DFT results

Co3NiSi8 in Pmmm, Co-site Fe (site 1 of 2), 1 in 6 / DFT-PBE / electronic density of states near the Fermi level (within about 0.4 eV) 0.326 states/eV per atom
NbWS2Te2 in P3m1, neutral Te vacancy (next to 3 Nb), 24-atom cell / rev-vdW-DF2 (remark: doubtful) / electronic density of states near the Fermi level (within about 0.4 eV) 0.279 states/eV per atom
copper(II) oxide in P4_2/mmc, O-site N, 25% N / WC / electronic density of states near the Fermi level (within about 0.4 eV) 0.445 states/eV per atom
BaSrGa8 in C2/m / PBE+D3(BJ) / electronic density of states near the Fermi level (within about 0.4 eV) 0.280 states/eV per atom